DFT results

With DFT-PBE, we obtain for MgAl2HfO6 in R32 a density of 6.038 g cm⁻³, a mean nearest-neighbour (NN) spacing of 1.927 Å, a unit-cell parameter a of 5.158 Å, a c-axis length of 12.63 Å and an average nearest-neighbor distance at the 3-coordinate Mg site of 2.016 Å.
With PBE+D3(BJ), we obtain for the cadmium tin bromide CdSnBr$_6$ in R3, no. 146 a calculated E$_g$^dir of 1.917 eV.